DFT results

When a free-standing 0.64 nm diameter [111] nanowire of CoAl (Pm-3m) (14 atoms per repeat, as Al7Co7) is calculated with GGA-PBEsol, the share of the bulk's bonds lost in the ideal cut (bonds of up to 2.93 Å) is 37 % and the share of undercoordinated atoms in the ideal cut is 86 %.